Simulation summary

Within r²SCAN, AuIn3O6 (P-1) is found to have a shear modulus of 62.0 GPa, a Young's modulus of 166 GPa, a Poisson ratio of 0.34, a density of 8.56 g/cm³, a hydrostatic bulk modulus of 166 GPa and a universal anisotropy index of 1.2.